Calculated properties

| Crystal | Space group | Method | Result |
|---|---|---|---|
| Co3Ga2Ge2 | Immm | r2SCAN | zz component of the Ga electric-field-gradient tensor in its principal axis system 7.50 ×10²¹ V/m²; η_Q(Ga) 0.21; absolute value of the nuclear quadrupole coupling constant of gallium 31.0 MHz; highest nuclear quadrupole resonance frequency of gallium 15.6 MHz; zz component of the Ge electric-field-gradient tensor in its principal axis system -9.08 ×10²¹ V/m²; η_Q(Ge) 0.89 |
| YPSe2S2 | P-1 | r²SCAN+rVV10 | zz component of the Y electric-field-gradient tensor in its principal axis system 2.49 ×10²¹ V/m²; η_Q(Y) 0.51; zz component of the P electric-field-gradient tensor in its principal axis system -1.75 ×10²¹ V/m²; η_Q(P) 0.40 |